First-principles data

hybrid DFT (HSE06) run on GaAuGeSe4 (space group C2, no. 5) finished: hole effective mass (harmonic mean over directions) = 0.303 m₀
DFT-PBEsol run on LiTl2GaF6 (space group P-3m1) (remark: doubtful) finished: hole effective mass (harmonic mean over directions) = 1.576 m₀
DFT (r2SCAN) run on Bi2CuCs5 (space group R-3m, no. 166) finished: hole effective mass (harmonic mean over directions) = 0.909 m₀
DFT (LDA) run on AlPS4 (space group C2/m, no. 12) finished: hole effective mass (harmonic mean over directions) = 1.106 m₀
DFT (r2SCAN) run on BaPbAl4S8 (space group P422) finished: hole effective mass (harmonic mean over directions) = 1.827 m₀, ΔH_mix relative to BaAl2S4 (P4/nbm) and PbAl2S4 (P4/nbm) = 4.755 meV/atom
DFT (r2SCAN) run on CaBaTe2 (space group R-3m, no. 166) finished: hole effective mass (harmonic mean over directions) = 0.387 m₀
r2SCAN+D3(BJ)-ATM run on LaNa2SbTe3S (space group Pm, no. 6) finished: hole effective mass (harmonic mean over directions) = 0.480 m₀
MS2 run on alpha-SnSe (space group Pnma), sheet, 1 layer finished: hole effective mass (harmonic mean over directions) = 0.190 m₀
rSCAN run on SnZnSSe (space group R3m), sheet, 3 layers finished: hole effective mass (harmonic mean over directions) = 2.019 m₀
rVV10 run on W4MoS6Te4 (space group Cm) finished: hole effective mass (harmonic mean over directions) = 1.042 m₀, polycrystalline shear modulus in the Voigt-Reuss-Hill approximation = 28.70 GPa, VRH-averaged elastic modulus E = 71.32 GPa, ν (Hill average) = 0.242
DFT (r2SCAN) run on NbCuCs2S4 (space group Fddd, no. 70) finished: hole effective mass (harmonic mean over directions) = 2.459 m₀
DFT (LDA) run on CdNa2SiSe4 (space group I-42m, no. 121) finished: hole effective mass (harmonic mean over directions) = 0.890 m₀
optB88-vdW run on SnHf2S6 (space group P-31m, no. 162), sheet, 3 layers thick finished: hole effective mass (harmonic mean over directions) = 0.325 m₀
DFT (LDA) run on FeRuP4 (space group P2/m, no. 10) (remark: doubtful: the gap is so narrow that the bands may be inverted) finished: hole effective mass (harmonic mean over directions) = 0.606 m₀
DFT (r2SCAN) run on Ga6P5As (space group P31m, no. 157) finished: hole effective mass (harmonic mean over directions) = 0.262 m₀
revTPSS run on Ga2NbPO8 (space group P-4) (remark: doubtful) finished: hole effective mass (harmonic mean over directions) = 6.717 m₀